First-principles data

Within LAK on r2SCAN geometries, an O atom (bonded to 2 In and 1 Zn; 3.93 Å from the defect) at interstitial H (charge -1; as a hydroxyl; nearest metals Zn at 2.5 Å, Zn at 2.5 Å, Ga at 2.7 Å, In at 2.9 Å and Ga at 3.0 Å) in amorphous InGaZnO4 (a-InGaZnO4) (remark: such values missed their lab check; a learned potential made the glass; it may ionize in a larger cell; metals trap two of the electrons, and in HSE06 such forms are almost never as stable as charge +1) is found to have a C_Q(¹⁷O) of 4.39 MHz. An O atom (bonded to 3 Ga; 1.55 Å from the defect) at an O vacancy (charge 0; the missing O was bonded to 1 In and 2 Ga; nearest metals Ga at 1.6 Å, Ga at 1.8 Å, In at 2.2 Å, Ga at 3.2 Å and Ga at 3.5 Å) in amorphous indium-gallium oxide (1:2 In:Ga) was studied in r2SCAN (remark: such values missed their lab check; a learned potential made the glass), where its C_Q(¹⁷O) equals 3.67 MHz and its electric-field-gradient (EFG) asymmetry η equals 0.73. An O atom (bonded to 3 In; 2.98 Å from the defect) at an O vacancy (charge +2; the missing O was bonded to 4 In; nearest metals In at 2.2 Å, In at 2.5 Å, In at 2.6 Å, In at 2.6 Å and In at 3.7 Å) in amorphous In-Ga-Zn oxide (In:Ga:Zn = 10:1:1) was studied in HSE06 on r2SCAN geometries (remark: such values missed their lab check; a learned potential made the glass; the sign means little, as η is near 1), where its C_Q(¹⁷O) equals -7.18 MHz. Within HSE06 on r2SCAN geometries, an O atom (bonded to 3 Ga; 3.34 Å from the defect) at an O vacancy (charge +2; the missing O was bonded to 1 In, 1 Ga and 1 Zn; nearest metals Zn at 2.4 Å, In at 2.9 Å, Ga at 3.2 Å, Ga at 3.3 Å and Ga at 3.4 Å) in amorphous 1:3:2 indium-gallium-zinc oxide (remark: such values missed their lab check; a learned potential made the glass) is found to have a C_Q(¹⁷O) of 5.81 MHz. Within LAK on r2SCAN geometries, an O atom (bonded to 1 In, 1 Ga and 2 Zn; 2.73 Å from the defect) at interstitial H (charge +1; as a hydroxyl; nearest metals Ga at 2.4 Å, Ga at 2.4 Å, In at 2.9 Å, In at 3.1 Å and Ga at 3.1 Å) in amorphous In-Ga-Zn oxide (In:Ga:Zn = 2:2:1) (remark: such values missed their lab check; a learned potential made the glass) is found to have a C_Q(¹⁷O) of 3.15 MHz. Within r2SCAN with semicore states, an O atom (bonded to 3 In at 2.06 to 2.14 Å) in amorphous 3:1:1 indium-gallium-zinc oxide (defect-free, quenched sample 1) (remark: such values missed their lab check; a learned potential made the glass) is found to have a C_Q(¹⁷O) of 5.07 MHz. Within HSE06 on r2SCAN geometries, an O atom (bonded to 1 In, 2 Ga and 1 Zn at 1.91 to 2.31 Å) in amorphous 2:1:1 indium-gallium-zinc oxide (defect-free, quenched sample 1) (remark: such values missed their lab check; a learned potential made the glass) is found to have a C_Q(¹⁷O) of 2.76 MHz. An O atom (bonded to 2 In and 1 Zn at 1.85 to 2.13 Å) in amorphous 1:1:2 indium-gallium-zinc oxide (defect-free, quenched sample 2) was studied in r2SCAN with semicore states (remark: such values missed their lab check; a learned potential made the glass), where its C_Q(¹⁷O) equals 5.89 MHz. An O atom (bonded to 3 In; 3.40 Å from the defect) at an O vacancy holding one H (charge +1; as H on metal; the missing O was bonded to 3 In and 1 Zn; nearest metals In at 2.0 Å, Zn at 2.5 Å, In at 2.6 Å, In at 2.8 Å and In at 3.0 Å) in amorphous indium-zinc oxide (5:1 In:Zn) was studied in LAK on r2SCAN geometries (remark: such values missed their lab check; a learned potential made the glass), where its C_Q(¹⁷O) equals 5.60 MHz. An O atom (bonded to 3 In and 1 Zn; 3.78 Å from the defect) at an O vacancy (charge 0; the missing O was bonded to 4 In; nearest metals In at 1.7 Å, In at 2.1 Å, In at 2.2 Å, In at 2.4 Å and Ga at 3.4 Å) in amorphous 3:1:2 indium-gallium-zinc oxide was studied in LAK on r2SCAN geometries (remark: such values missed their lab check; a learned potential made the glass; includes a lasting rearrangement of the glass), where its C_Q(¹⁷O) equals -2.03 MHz. Within HSE06 on r2SCAN geometries, an O atom (bonded to 1 In and 2 Ga; 3.55 Å from the defect) at interstitial H (charge -1; as a hydroxyl; nearest metals Ga at 2.4 Å, Ga at 2.5 Å, In at 2.7 Å, In at 2.7 Å and Ga at 2.7 Å) in amorphous indium-gallium oxide (1:1 In:Ga) (remark: such values missed their lab check; a learned potential made the glass; metals trap two of the electrons, and in HSE06 such forms are almost never as stable as charge +1; includes a lasting rearrangement of the glass) is found to have a C_Q(¹⁷O) of 5.10 MHz. Within r2SCAN, an O atom (bonded to 2 In and 2 Zn at 1.94 to 2.23 Å) in amorphous In-Ga-Zn oxide (In:Ga:Zn = 5:1:6) (defect-free, quenched sample 2) (remark: such values missed their lab check; a learned potential made the glass) is found to have a C_Q(¹⁷O) of 2.73 MHz and an electric-field-gradient (EFG) asymmetry η of 0.57. An O atom (bonded to 2 Ga and 2 Zn; 3.03 Å from the defect) at an O vacancy holding one H (charge -1; as H on metal; the missing O was bonded to 2 Ga and 1 Zn; nearest metals Ga at 1.6 Å, Ga at 1.7 Å, Zn at 2.1 Å, Zn at 2.6 Å and Zn at 3.5 Å) in amorphous gallium-zinc oxide (1:2 Ga:Zn) was studied in LAK on r2SCAN geometries (remark: such values missed their lab check; a learned potential made the glass; metals trap two of the electrons, and in HSE06 such forms are almost never as stable as charge +1; the sign means little, as η is near 1), where its C_Q(¹⁷O) equals 1.26 MHz. An O atom (bonded to 3 In at 2.02 to 2.20 Å) in amorphous In2O3 (a-In2O3) (defect-free, quenched sample 4) was studied in HSE06 on r2SCAN geometries (remark: such values missed their lab check; a learned potential made the glass), where its C_Q(¹⁷O) equals 5.89 MHz.